| compound | system | method | remark | result |
|---|---|---|---|---|
| excess carbon atom in a-Ru₈₀P₂₀ | single cell, lowest-energy configuration, local environment Ru (2.06, 2.07, 2.07, 2.11, 2.19, 2.20 Å) | r2SCAN | a learned potential made the glass | C vibrational frequency (frozen host, lowest of three modes) 434 1/cm; second-highest of the three vibrational frequencies of C in the frozen host 513 1/cm; vibrational frequency ν_max of C (highest of 3 modes, fixed host) 553 1/cm |
| atomic C at the stepped Rh(211) surface | C at its most stable site, 1.4 atoms/nm² | rev-vdW-DF2 | - | C vibrational frequency (lowest of three modes, frozen lattice) 330 1/cm; C vibrational frequency (second highest of three modes, frozen lattice) 565 1/cm; vibrational wavenumber of C in the frozen host (highest of its three modes) 570 1/cm |